Simulation summary

## tetragonal Cr-Co compound Cr<sub>8</sub>Co (#139), (001) plane strained biaxially by +4.5%, remaining dimensions unchanged
DFT (PBEsol) results
near-Fermi-level density of states (DOS, window half-width ≈ 0.2 eV): 1.027 states/eV per atom
near-E<sub>F</sub> spin polarization: 13.86 %
maximum spin magnetic moment on a single atom: 1.450 μ_B
energy difference ΔE with respect to the unstrained lattice: 79.00 meV per atom
avg. in-plane stress (+ = tension): 23.04 GPa

## Ge2Ga2Te5 (P-3m1), +0.5% biaxial strain in the (0001) plane
rev-vdW-DF2 results
V/N: 27.3 Å3/atom